r2SCAN with HSE06's shift gives a-HfO2–SiO2–Al2O3 (54.3 mol% HfO2, 39.4 mol% SiO2, 6.4 mol% Al2O3) (remark: a learned potential made the glass) a calculated Eg (Tauc) of 5.979 eV and a n at 633 nm of 1.829.

r2SCAN with HSE06's shift gives a-Ge47As15Te38 (at.%) (remark: a learned potential made the glass; this method failed a lab check: Tauc gap, between like materials) a calculated Eg (Tauc) of 0.305 eV.